Simulation summary

* CsTe2Se6 in R-3m: rSCAN density of states within about 0.4 eV of the Fermi energy 0.450 states/eV per atom
* ZnMgO2 in Pmma, (100)-plane biaxial strain: +2%, cell clamped out of plane: GLLB-SC computed E_g 3.35 eV; vs experimental value: Mg0.5Zn0.5O (alloy): band gap 4.5 eV (film, metastable solid solution)
* Re2S3Se in P3m1: LDA (VWN) density of states within about 0.2 eV of the Fermi energy 0.752 states/eV per atom
* AlPdCuAg in F-43m: LDA density of states within about 0.2 eV of the Fermi energy 0.323 states/eV per atom, average Fermi velocity 10.83 10⁵ m/s
* GeZrTa2O8 in P-4m2: MACE-MPA-0 (machine-learned potential) lowest ω_opt(Γ) (< 0 if imaginary) -105.6 cm-1
* TiZrSi2 in Pmc21, (001) biaxial strain, ε = -2.4%: PBEsol maximum first-shell bond length around silicon 2.856 angstrom, (001) out-of-plane strain 2.230 %
* VCSi in Fdd2, under 1.5 GPa: PBE density of states within about 0.2 eV of the Fermi energy 0.548 states/eV per atom
* Cu2O in Pn-3m: PBE computed smallest valence-to-conduction band gap at the same k-point 0.582 eV; vs experimental value: band gap 2.2 eV (0 K)
* Ru2BiTiO6 in R3: LAK density of states within about 0.2 eV of the Fermi energy 0.723 states/eV per atom
* Sc2InGaO6 in R3, +1.5% shear strain between [0001] and [11-20]: PBEsol (remark: doubtful) hole conductivity effective mass (directional harmonic mean) 1.946 m_e
* SnNiCu2 in Amm2, (001) biaxial strain, ε = +2%: PBEsol density of states within about 0.2 eV of the Fermi energy 0.432 states/eV per atom, ΔE vs. the undeformed cell 6.362 meV atom⁻¹, direction-averaged in-plane stress σ_ip (positive for tension) 3.974 GPa
* InLiSeTe in I212121, (001)-plane biaxial strain: +1.5%, cell clamped out of plane: PBE mean nearest-neighbor separation 2.689 angstrom, shortest bond length from Li to its first coordination sphere 2.639 angstrom, maximum first-shell bond length around lithium 2.809 angstrom
* MoNbSnSe6 in P3m1, at the lattice parameters of SnVMoSe6: rev-vdW-DF2 density of states within about 0.2 eV of the Fermi energy 0.417 states/eV per atom
* ZrTi2MoN4 in R3m, +2.25% shear strain between [0001] and [1-100]: PBE density of states within about 0.2 eV of the Fermi energy 0.465 states/eV per atom, ΔE vs. the undeformed cell 3.106 meV atom⁻¹, tangential stress 4.258 GPa
* PbSTe, 2D slab, at the lattice parameters of SnSTe: PBEsol (remark: doubtful) WF 5.39 eV
* ScLi2SbS4 in C2/m: LDA computed smallest valence-to-conduction band gap at the same k-point 1.343 eV
* LiCo6Bi4 in P-6m2: WC (remark: doubtful: the average over energy may be far from the value at the Fermi level itself, and can even change the other way) density of states within about 0.4 eV of the Fermi energy 1.050 states/eV per atom
* B2NAs in P-3m1, on the lattice of B2NP: rVV10 (remark: doubtful) mean nearest-neighbor separation 1.702 angstrom, ⟨d⟩ from the As site to its 3 NNs 2.130 angstrom
* KScZr2O6 in Amm2: PBEsol enthalpy of formation -3.13 eV per atom
* mawbyite (H2PbFe2As2O10), (100) biaxial strain, ε = -3%: WC density of states within about 0.4 eV of the Fermi energy 0.300 states/eV per atom, degree of spin polarisation around E_F -22.83 %, maximum spin magnetic moment on a single atom 3.589 μB
* SnCaO3 in Pm-3m, at the lattice parameters of SrSnO3: r2SCAN computed smallest valence-to-conduction band gap at the same k-point 3.110 eV
* NbBiTe4 in P21/m: r2SCAN+D3(BJ) computed E_g 0.00 eV
* Sn2Si3Ge5 in I-4m2, -1.2% biaxial strain in the (001) plane: HSE06 computed smallest valence-to-conduction band gap at the same k-point 0.784 eV
* FeNbAs2Cl2 in P-6m2, no spin: PBEsol (remark: doubtful: it includes the strain energy of another functional's geometry) energy relative to the ferromagnetically initialized state 0.45 meV per Fe atom